[r²SCAN] Ag6IF12 (R-3): first-neighbor distance r(I–F) = 2.00 Å, first-neighbor distance r(Ag–F) = 2.22 Å
[r²SCAN] YMgNi (Pmma): smallest nickel–nickel separation d_min = 2.38 Å, first-neighbor distance r(Mg–Ni) = 2.63 Å, first-neighbor distance r(Y–Ni) = 2.88 Å
[r2SCAN+rVV10] CoIn2Te4 (I-42m): first-neighbor distance r(Co–Te) = 2.59 Å, first-neighbor distance r(In–Te) = 2.81 Å
[r²SCAN] Ir2ZnIn (P4/mmm): first-neighbor distance r(Ir–Zn) = 2.63 Å, first-neighbor distance r(Ir–In) = 2.76 Å
[r²SCAN] AgZrTeO6 (C2/c): first-neighbor distance r(Te–O) = 1.90 Å, first-neighbor distance r(Zr–O) = 2.04 Å, first-neighbor distance r(Ag–O) = 2.15 Å
[r2SCAN+U] Co2Fe3Cr(PO4)6 (R3): first-neighbor distance r(P–O) = 1.50 Å, first-neighbor distance r(Cr–O) = 1.84 Å, first-neighbor distance r(Fe–O) = 1.91 Å, first-neighbor distance r(Co–O) = 2.11 Å
[r²SCAN] Sr2NiPdGa4 (Amm2): first-neighbor distance r(Ni–Ga) = 2.42 Å, first-neighbor distance r(Pd–Ga) = 2.59 Å, first-neighbor distance r(Sr–Ni) = 3.01 Å, first-neighbor distance r(Sr–Pd) = 3.04 Å
[r²SCAN] Ba2CoPdN (P4/mmm): first-neighbor distance r(Co–N) = 1.78 Å, first-neighbor distance r(Ba–N) = 2.86 Å, first-neighbor distance r(Ba–Pd) = 3.37 Å
[r²SCAN] SrMgIn2 (P4/mmm): first-neighbor distance r(Mg–In) = 3.09 Å, first-neighbor distance r(Sr–In) = 3.51 Å
[r²SCAN] Li2Nb(PO4)2 (Pnnm): first-neighbor distance r(P–O) = 1.49 Å, first-neighbor distance r(Li–O) = 1.80 Å, first-neighbor distance r(Nb–O) = 2.00 Å
[r2SCAN+rVV10] Fr2HgPo2 (C2/m): first-neighbor distance r(Hg–Po) = 2.71 Å, first-neighbor distance r(Fr–Po) = 4.02 Å
[r²SCAN] La8Fe2Co (P-1): first-neighbor distance r(La–Fe) = 2.31 Å, first-neighbor distance r(La–Co) = 2.45 Å
[r²SCAN] LiAlSi2O6 (P21/c): first-neighbor distance r(Si–O) = 1.59 Å, first-neighbor distance r(Al–O) = 1.82 Å, first-neighbor distance r(Li–O) = 2.06 Å
[r2SCAN+rVV10] TlLa2Cl7 (C2/m): first-neighbor distance r(La–Cl) = 2.79 Å, first-neighbor distance r(Tl–Cl) = 3.20 Å
[r²SCAN] Ag3Au4Al2 (C2/m): smallest silver–silver separation d_min = 2.63 Å, first-neighbor distance r(Au–Al) = 2.64 Å, first-neighbor distance r(Ag–Au) = 2.81 Å
[r²SCAN] CuAlW2O8 (P2/c): first-neighbor distance r(W–O) = 1.80 Å, first-neighbor distance r(Al–O) = 1.89 Å, first-neighbor distance r(Cu–O) = 2.01 Å